Simulation summary

Compound & Case & Theory & Remark & log10 of the reactive uptake coefficient at 300 °C, excluding site blocking by the layer \\
\hline
reaction HI* → H* + I* on Ru(0001) precovered with 1.3 dmbd per nm² & 1.59 nm² cell, dmbd: 2,3-dimethylbutadiene & harmonic transition-state theory on r2SCAN+rVV10//rev-vdW-DF2 & the same calculation in rev-vdW-DF2 missed its lab check on clean surfaces' barriers; any barrier to entering the layer is left out & 0.0 \\